Compound	System	Theory	Remark	Quadrupole coupling C_Q of ¹⁷O [MHz]	Field-gradient asymmetry η
InGaZnO4 quenched into the amorphous state at 270 K ps⁻¹	O atom (of a hydroxyl; neighbours Zn at 2.15 Å (which has 3 O), In at 2.18 Å (6 O), In at 2.37 Å (5 O); H at 0.977 Å; 0.98 Å from the defect) at interstitial H (charge -1; as a hydroxyl; nearest metals Ga at 2.4 Å, In at 2.5 Å, Zn at 2.5 Å, In at 2.8 Å and In at 2.8 Å)	DFT-r2SCAN	such values missed their lab check; a learned potential made the glass; metals trap two of the electrons, and in HSE06 such forms are almost never as stable as charge +1; includes a lasting rearrangement of the glass; the sign means little, as η is near 1	4.36	0.96